Within r2SCAN, an atomically thin sheet of PbS is found to have an ionization potential of 4.60 eV. Within PBEsol, an atomically thin sheet of Bi2S3 (strained +1.2% along both in-plane axes) is found to have an ionization potential of 6.43 eV. An atomically thin sheet of HfSSe was studied in BLYP+SOC, where its ionization potential equals 5.36 eV. Within AM05, an atomically thin sheet of VReS4 is found to have an ionization potential of 5.72 eV. An atomically thin sheet of MoTe2 (+4.5% in-plane uniaxial strain perpendicular to the shortest lattice vector, other dimensions fixed) was studied in PBEsol, where its ionization potential equals 4.99 eV. Within PBE, an atomically thin sheet of WMo3SSe7 (strained -1% along both in-plane axes) (remark: doubtful) is found to have an ionization potential of 5.35 eV. Within PBEsol, a sheet of Pt3TeSSe4 (+1.6% uniaxial strain along a shortest lattice vector, other dimensions held) (remark: doubtful) is found to have an ionization potential of 5.80 eV. A sheet of HfSnSeS3 (+1.6% uniaxial strain in its plane, at right angles to a shortest lattice vector) was studied in HSE06, where its ionization potential equals 7.02 eV.